Computed values

With r²SCAN+rVV10, we obtain for ordered Ga0.75Al0.25Se0.75S0.25 in #156 (at 4.5 GPa) an onset of strong absorption (10 per μm) of 3.145 eV, a reflectance at 589 nm of 25.67 %, a refractive index at 589 nm of 3.053, an extinction coefficient at 589 nm of 0.049, a refractive index at 193 nm of 2.076 and an extinction coefficient at 193 nm of 2.419.

With HISS, we obtain for GdO2 in #12 a calculated band gap of 6.02 eV.

Calculations on SrGeF6 in R-3m with r2SCAN yield a calculated smallest direct gap of 6.673 eV.

Calculations on Sr2MgTe3 in #164 (P-3m1 site ordering, fraction of unlike pairs = 33%) with HSE06 yield a volume of 33.4 Å³/atom.

With PBEsol, we obtain for KAg3CdC6N6 in #149 ((0001) biaxial strain, ε = +1%) a calculated smallest direct gap of 2.259 eV.

With MS1, we obtain for iridium pernitride (IrN2) in #14 (-1% uniaxial strain parallel to [010]) a mean electron effective mass of 1.46 m_e.

With mTASK, we obtain for C3H9In in #86 (at 3 GPa) (remark: doubtful) a hole mass (harmonic mean over directions) of 1.446 m_e.

Calculations on manganese silicon nitride (MnSiN2) in #166 with vdW-DF-C09 (remark: not the ground state) yield a density of states within about 0.4 eV of the Fermi level of 0.462 states/eV per atom and a largest spin moment on one atom of 2.527 μB.